formula, space group, case, theory, remark, result
Cu8Ge, I4/mmm, "Mn substituting for Cu (next to 10 Cu and 2 Ge), 1 in 24", PBEsol, -, density of states within about 0.4 eV of the Fermi level 0.365 states/eV per atom; spin polarisation near the Fermi level -8.84 %; net spin moment of the cell 3.495 μB; largest spin moment on one atom 3.252 μB
Ba2IrGaN, "P4/mmm, #123", "O at the N position (O(N)), x_O = 25%", optB88-vdW, "doubtful: the cells may differ in a second way, such as a distortion that only some of them made, so their differences needn't come from the stated change", density of states within about 0.4 eV of the Fermi level 0.570 states/eV per atom
Fe7GaN2, "Fm-3m, #225", "neutral vacant Fe site (Va(Fe)) (12-fold site), calculated in a cell of 40 atoms", r2SCAN+rVV10, -, density of states within about 0.4 eV of the Fermi level 0.666 states/eV per atom; spin polarisation near the Fermi level -66.71 %; largest spin moment on one atom 3.132 μB
Ba2CuO3, "Immm, #71", "Sc at the Cu position (Sc(Cu)), 1 of 5 replaced", r2SCAN-L, "doubtful: a missing or small moment may come from starting with too little spin, or none", density of states within about 0.4 eV of the Fermi level 0.159 states/eV per atom
Hf6CoSe2, "P31m, #157", "Te at the Se position (Te(Se)), 1 of 6 replaced", r2SCAN+rVV10, -, density of states within about 0.4 eV of the Fermi level 0.542 states/eV per atom
Ca2AgIn8, "P4/mmm, #123", "Si at the In position (Si(In)) (site 2 of 3), 1 of 32 replaced", PBEsol, -, density of states within about 0.4 eV of the Fermi level 0.431 states/eV per atom
Nb2CuSn, "P4/mmm, #123", "neutral vacant Nb site (Va(Nb)), calculated in a cell of 32 atoms", HSE06, -, density of states within about 0.4 eV of the Fermi level 0.380 states/eV per atom
Ta3V4Sn, "P4/mmm, #123", -, PBEsol, -, density of states within about 0.4 eV of the Fermi level 1.163 states/eV per atom